Computed values

Ca2La2Rh3 (space group R-3m)
functional: DFT-r2SCAN
reflectance at 450 nm: 42 %
reflectance at 550 nm: 50 %
reflectance at 633 nm: 56 %
reflectance at 650 nm: 57 %

Pt$_{2}$AuIn$_{2}$ (space group Immm)
functional: DFT-r2SCAN
intraband plasma frequency: 6.29 eV
Fermi-surface rms average of v$_{F}$: 9.22 ×10⁵ m/s
λ × ρ$_{0}$: 12.2 ×10⁻¹⁶ Ω m²
smallest principal plasma frequency: 6.19 eV
largest principal plasma frequency: 6.35 eV
ρλ product along the best axis: 11.0 ×10⁻¹⁶ Ω m²

Cs(NH$_{3}$)OH (space group P2$_{1}$/c)
functional: r2SCAN+rVV10
ΔE$_{f}$: -0.9 eV atom⁻¹

Co$_{3}$Ni$_{2}$Pt$_{2}$ (space group C2/m)
functional: DFT-r2SCAN
calculated E$_{g}$^SOC: 0.00 eV

LuBiO4 (space group I41/a)
functional: DFT-HSE06
calculated E$_{g}$^dir: 2.32 eV
calculated E$_{g}$^SOC: 2.29 eV
calculated lowest direct energy gap with spin–orbit effects: 2.33 eV

barite-type CaSO$_{4}$ (space group Pnma)
functional: DFT-r2SCAN
average Bader volume per Ca atom: 12.3 Å^3
average Bader volume per S atom: 3.2 Å^3
average Bader volume per O atom: 13.8 Å^3

KAsSe$_{2}$ (space group Cc)
functional: r2SCAN+rVV10
Se 4p-band center vs. VBM (occupied states): -1.77 eV

Ti$_{2}$CoIrAs$_{2}$ (space group Pm)
functional: r2SCAN shifted to the HSE06 gap
principal refractive index at 589 nm (axis inclined 3° to c): 5.07
refractive index n$_{b}$ at 589 nm: 5.08
refractive index (589 nm, nearly ⊥ bc plane): 5.09